CdInAlSe3Te [P1]
functional: r2SCAN+D3(BJ)-ATM
remark: doubtful: it includes the strain energy of another functional's geometry
ΔE_f: -0.76 eV/atom

Hf3N4 [R-3m]
functional: r2SCAN meta-GGA
remark: without LO-TO splitting
maximum zone-center phonon frequency (no LO-TO splitting): 722 cm-1

GeSi2 [I41/amd], pressurized to 1 GPa
functional: DFT (PBEsol)
mean atomic volume: 20.6 A^3/atom

NaAlSnTeSe3 [P1], pressurized to 6 GPa
functional: DFT (PBEsol)
lowest zone-center optical phonon frequency (negative if imaginary): 48.27 cm-1
average electronic part of the relative permittivity: 10.04
static refractive index n(0) averaged over directions: 3.169

KGaSnS4 [I-4], +0.75% isotropic strain within the (001) plane
functional: DFT-LDA
energy difference ΔE with respect to the unstrained lattice: 0.397 meV/atom
average in-plane stress (tensile positive): 0.328 GPa

BaVSbO6 [P312]
functional: r2SCAN+D3(BJ)
calculated VBM–CBM gap: 1.93 eV

AgAlSiSe4 [I-4], under uniaxial strain of -1% in the [001] direction
functional: DFT (PBEsol)
lowest zone-center optical phonon frequency (negative if imaginary): 51.04 cm-1
average electronic part of the relative permittivity: 7.588
static refractive index n(0) averaged over directions: 2.755
birefringence Δn (n_e − n_o): -0.050

PdPt [C2/m]
functional: vdW-DF-C09
calculated VBM–CBM gap: 0.00 eV